DFT results

Q: What does finite-field PBEsol give for those unreacted O-H bonds that were held in place (6 per cell) around the step O-Hf(OMe)3* + H2O → O-Hf(OH)(OMe)2* + MeOH (earlier: Hf(OMe)4 monomer binds at O-H and loses OMe as MeOH) on SiO<sub>2</sub>(101) (α-cristobalite, 4.9 single silanols/nm²) (1.6 nm² supercell) (remark: not checked against measurements; the product may have lower forms; each bond is taken as a local mode)?
A: The ΣI_IR of their stretches (after the step, E ∥ surface normal) is 572 km/mol.

Task: estimate the DFT (r2SCAN) result for interstitial Si at the Si core of the basal 90° Shockley partial in SiC (space group P63mc) (4H polytype, Burgers vector 1/3⟨1-100⟩, line along ⟨11-20⟩, glide plane (0001), core structure: glide set, with the single-period reconstruction, one defect per 12.3 Å of line) (remark: not checked against measurements).
Answer: charge transition level ε(+2/0) at the dislocation core, relative to the bulk VBM 1.04 eV, charge transition level ε(0/-1) at the dislocation core, relative to the bulk VBM 1.42 eV, (+3/+2) transition level above the bulk valence band maximum for the defect in bulk material 0.53 eV and (+2/0) transition level above the bulk valence band maximum for the defect in bulk material 1.80 eV